With r2SCAN on HSE06 geometries, we obtain for B on Mg's site next to B on Mg's site in MgO (Fm-3m) (charge +1, spin 1/2, about C2 symmetry, nucleus: O with 6 Mg at 2.08 to 2.20 Å, 2.79 Å from the atom with the most spin, mean of 2 alike) (remark: this charge is never the stable one; in a test radical the isotropic part was over 25% off the all-electron value) a ¹⁷O isotropic hyperfine coupling constant of -2.18 MHz and an anisotropic part b of the ¹⁷O hyperfine interaction (A∥ = a_iso + 2b) of -0.35 MHz. With HSE06 on r2SCAN geometries, we obtain for an In atom (bonded to 5 O; 3.84 Å from the defect) at an O vacancy holding one H (charge +1; as H on metal; the missing O was bonded to 1 In, 2 Ga and 1 Zn; nearest metals Ga at 1.8 Å, In at 2.0 Å, Ga at 2.6 Å, Zn at 3.1 Å and Ga at 3.2 Å) in amorphous In-Ga-Zn oxide (In:Ga:Zn = 3:2:1) (remark: such values missed their lab check, which had only other elements; a learned potential made the glass) a ¹¹⁵In NQCC (C_Q) of -240 MHz. Calculations on the reaction Cl(surface) + HF(g) → F(surface) + HCl(g) on mixed Cl/F-terminated Ge(100)-(2×1), made from the one-Cl-per-dimer-atom surface by replacing 6.3 Cl per nm² with F (in-plane supercell area: 1.28 nm2) with RPBE//r2SCAN+rVV10 (remark: r2SCAN+rVV10 missed its lab check on metals) yield an average reaction energy from zero to this coverage of 0.25 eV and a mean energy change of the reaction on going from 4.7 nm⁻² to this coverage of 0.27 eV. With rev-vdW-DF2, we obtain for the reaction Ta(CH3O)4(NH)* → Ta(CH3O)4* + NH* on N-terminated ε-TaN(10-11) (remark: this method puts whole depositions too far uphill) a ΔEr (each adsorbed species calculated separately) of -0.91 eV. Calculations on interstitial F in CoSi2 (Fm-3m) (most stable site, F taken from HF with release of H2) with r2SCAN+rVV10 on rescaled r2SCAN geometries (remark: not checked against measurements) yield an E_sol (no ZPE) of 2.02 eV and a dissolution energy with r2SCAN zero-point correction of 1.95 eV. Calculations on substitutional Cr on the Ti site (Cr(Ti)) in antiferrodistortive STO (overall spin moment 0 μB when the defect charge is +2, 1 μB when it is +1) with HISS (remark: the same atoms are lower as another defect; depends on the cell's size; may include a distortion of the host itself; such values missed their lab check) yield a reorganisation energy λ for q = +2, starting at the q = +1 equilibrium geometry of 1.07 eV, a HR factor, q = +2, starting at the q = +1 geometry of 22, an effective phonon energy at charge +2, +2/+1 configuration coordinate of 40 meV, a reorganisation energy λ for q = +1, starting at the q = +2 equilibrium geometry of 1.10 eV, a HR factor, q = +1, starting at the q = +2 geometry of 25 and an effective phonon energy at charge +1, +2/+1 configuration coordinate of 36 meV. Calculations on As substituting for Si at the coincidence interface of B20 CoSi(001) with N-terminated TiN(111) (1 solute per 1.15 nm², 6:15 surface unit cell match, twist angle 0°, TiN strain 1.5% and -2.4%) with RPBE (remark: the same calculation in r2SCAN missed its lab check; an idealized interface, with no sites tried inside the TiN; the host has moments that may be an artifact; the interface was relaxed in a higher electronic state) yield a Rice-Wang change in cleavage work per impurity atom (negative when embrittling), impurity left on the CoSi side of the cleaved interface of -0.96 eV. With LAK on r2SCAN geometries, we obtain for an In atom (bonded to 6 O; 2.80 Å from the defect) at interstitial H (charge -1; as a hydroxyl; nearest metals Zn at 2.5 Å, In at 2.5 Å, In at 2.7 Å, In at 2.8 Å and In at 3.0 Å) in amorphous indium gallium zinc oxide with an atomic ratio of In:Ga:Zn = 4:1:1 (remark: such values missed their lab check, which had only other elements; a learned potential made the glass; metals trap two of the electrons, and in HSE06 such forms are almost never as stable as charge +1; includes a lasting rearrangement of the glass) a ¹¹⁵In NQCC (C_Q) of -166 MHz. Calculations on the elementary step SiH3N(CH3)2* → SiH2N(CH3)2* + H* on the Cl-precovered (7.6 per nm²) Si-terminated IrSi(011) surface, axes b < a < c (periodic surface cell of 1.57 square nanometres) with harmonic transition-state theory on RPBE//rev-vdW-DF2 (remark: the layer rearranges into a higher form than its reference, and a lower one may exist; any barrier to entering the layer is left out; may be too fast, as any rise to the separated fragments isn't counted) yield a common logarithm of the reaction probability per surface collision from the gas phase at 300 °C, layer blocking not included of -26.6. With HSE06 hybrid DFT, we obtain for substitutional Tc on the Ti site (Tc(Ti)) in rutile titania (#136) (charge +1, spin 1, about C2 symmetry, nucleus: Ti with 6 O at 1.91 to 2.07 Å, 3.63 Å from the atom with the most spin, mean of 2 alike) (remark: hardly checked against measurements for such a metal) a smallest-magnitude principal value of the ⁴⁷Ti hyperfine tensor of -1.39 MHz, a principal value of A(⁴⁷Ti) with the second-largest magnitude of -1.41 MHz, a ⁴⁷Ti hyperfine matrix eigenvalue with the largest absolute value of -2.24 MHz and a core-polarization contribution to the ⁴⁷Ti isotropic hyperfine coupling of 0.29 MHz. Calculations on Th diffusion along the Σ3 (111)[1-10] symmetric tilt grain boundary in fcc Ir with r2SCAN meta-GGA (remark: this method missed its lab check) yield a migration barrier of the Th_Ir–V_Ir complex in the [1-10] direction of 2.44 eV and a migration barrier of the Th_Ir–V_Ir complex in the [11-2] direction of 2.44 eV. Calculations on Al(CH3)F2_ads on rhodium (100) with detailed balance with unit sticking on r2SCAN+rVV10//rev-vdW-DF2 (remark: the same calculation in rev-vdW-DF2 missed its lab check on binding energies; some starts fell apart, so it may be short-lived) yield a log10 k_des (s⁻¹) at 200 °C of -0.2, a log10 k_des (s⁻¹) at 300 °C of 2.6 and a log10 k_des (s⁻¹) at 400 °C of 4.6. With TASK, we obtain for O vacancy with added F near the amorphous ZrO2/amorphous Al2O3 interface (0.1 Å from interface 1 on the amorphous Al2O3 side) (remark: one site in one model; a metastable level in HSE06; the same calculation in HSE06 missed its lab check) an ε(0/-1) − E_VBM, a-ZrO2 of 3.92 eV. With transition-state theory with Eckart tunneling on PW6B95-D3(BJ)//ωB97X-D3(BJ), we obtain for ZrCl2F2 + HF → ZrClF3 + HCl (gas-phase protonolysis) (remark: the same calculation in ωB97M-V missed its lab check on rates; overstated, as the saddle lies below the reactants) a log10(k∞/cm³ molecule⁻¹ s⁻¹) at 100 °C of -13.0, a log10(k∞/cm³ molecule⁻¹ s⁻¹) at 200 °C of -13.0, a log10(k∞/cm³ molecule⁻¹ s⁻¹) at 300 °C of -13.0 and a log10(k∞/cm³ molecule⁻¹ s⁻¹) at 400 °C of -12.9. With HSE06 hybrid DFT, we obtain for the Mg–Li complex (Mg(Al)–Li(Al)) in wurtzite aluminum nitride (#186) (charge 0, spin 3/2, about Cs symmetry, nucleus: Mg with 4 N at 2.00 to 2.08 Å, part of the defect, 2.08 Å from the atom with the most spin) (remark: the isotropic part lacks core polarization) a ²⁵Mg isotropic hyperfine coupling constant of 0.92 MHz and an anisotropic ²⁵Mg hyperfine coupling constant b (A∥ = a + 2b) of -0.47 MHz. With r2SCAN with half a core hole, we obtain for an O atom (neighbours Zn at 1.95 Å (which has 5 O), Zn at 1.97 Å (4 O), Zn at 2.09 Å (4 O), In at 2.12 Å (5 O)) in amorphous indium gallium zinc oxide with an atomic ratio of In:Ga:Zn = 1:4:1 (quenched, defect-free, sample ID 4, 1 eV broadening applied, energy calibrant: measured ZnO peak) (remark: such values missed their lab check; a learned potential made the glass) an O K-edge XANES onset energy at σ = 0.25 Mb of 531.70 eV, a center of gravity of the O K-edge absorption from 528 to 548 eV of 539.03 eV, a X-ray absorption peak energy Ep (O K edge, 1st of 3 peaks) of 534.1 eV, a position of the 2nd of 3 oxygen K-edge absorption peaks of 538.0 eV and an E_peak (O K-edge absorption, peak 3 of 3) of 543.1 eV. With r2SCAN meta-GGA, we obtain for an In atom (bonded to 6 O; to 7 O without the defect; 2.37 Å from the defect) at an O vacancy with one H 3.4 Å away (charge -1; as H on metal; the missing O was bonded to 3 In and 1 Zn; the metals nearest to the vacant site are Ga at 1.6 Å, In at 1.7 Å, In at 2.4 Å, Zn at 3.0 Å and In at 3.6 Å) in amorphous indium gallium zinc oxide with an atomic ratio of In:Ga:Zn = 2:1:1 (remark: not checked against measurements; a learned potential made the glass; metals trap two of the electrons, and in HSE06 such forms are almost never as stable as charge +1; without the cell's charged background, about 0.2 eV higher per unit of positive charge; with the core hole its sign may differ) an initial-state In 1s binding energy relative to the average for indium in the defect-free film of -0.33 eV and an initial-state In 1s core-level shift (CLS) from the same atom's binding energy in the pristine structure of -0.10 eV. With r2SCAN+rVV10 on r2SCAN geometries, we obtain for an additional titanium atom in the amorphous Al2O3 matrix (charge state +3, EF at midgap, averaged over the lowest-energy site of each cell) (remark: not checked against measurements; a learned potential made the glass) an E_sol (ref. bulk Ti) of -1.70 eV and an E_sol (ref. free Ti atom) of -6.58 eV. With HSE06 ΔSCF on r2SCAN+rVV10 geometries, we obtain for a surface Hf atom (bonded to 6 O and N, and to F of the adsorbate; 1.6 Å below the adsorbate-free surface's top heavy atom) beside intact adsorbed MoF6 on aminated monoclinic HfO2(001) with 3.8 × 10¹⁴ cm⁻² bridging NH2 and 3.8 × 10¹⁴ cm⁻² bridging OH (surface coverage 0.95 nm⁻²) (remark: its lab check passed, but had no case like this; the surface is metastable, as it has a lower form; its calibration, in a metal, may not carry over; at best metastable, as a reacted form is lower; less sure for a transition metal in a compound) a BE(Hf 4f7/2) relative to E_vac of the surface prior to adsorption (single-line experimental calibration) of 21.22 eV. Calculations on scission of surface-bound RuH2(PF3)2 into surface-bound RuH2(PF3) and PF3 on the Al/Ru termination of RuAl(110) with harmonic transition-state theory on RPBE//rev-vdW-DF2 (remark: a ligand is bound by another atom than usual) yield a log10 of the reverse rate constant in s⁻¹ at 300 °C, per site at unit coverages of 8.9. With r2SCAN+rVV10 on r2SCAN geometries, we obtain for an additional iridium atom in the amorphous Hf2Si2O5N2 matrix (EF − E_VBM = Eg/2) (remark: not checked against measurements; a learned potential made the glass; no lower charge was tried) a thermodynamically stable charge state of 0.00 e. With r2SCAN+rVV10, we obtain for the reaction In* + 3 F* + 2 PEt3(g) → In vacancy + InF3(PEt3)2(g) at a top In atom (originally bonded to 6 F) on (01-12) surface of InF3 (in-plane supercell area: 1.17 nm2) (remark: not checked against measurements) a ΔE_rxn per atom removed (overall reaction) of 1.92 eV. Calculations on Mg-Hf co-doped h-BN-like AlN (8.33% Mg, 8.33% Hf of cation sites), constrained to be planar (in-plane lattice fixed to that of wurtzite (0001) at +1% biaxial strain, one Al40Mg4Hf4N48 special quasirandom structure) with r2SCAN+rVV10 yield a volume/cation of 19.62 Å3, a c/a lattice parameter ratio of 1.379 and an average in-plane normal stress, (σ1 + σ2)/2, tension positive of -22.7 GPa. With ωB97M-V/C-PCM//B3LYP-D4, we obtain for the hydrolytic cleavage in water of the silicon–chlorine bond on a halogen-etched silicon surface modeled as a Si(SiH3)3–Cl cluster (+6 explicit H2O, pure H2O, direct, no adduct) (remark: this method missed its lab check) a Gibbs free energy barrier at 25 °C (largest rise from the reactants or any preceding minimum) of 41.3 kJ/mol and a log10 of the per-bond transition state theory rate in s⁻¹ at 25 °C in pure H2O of 5.6.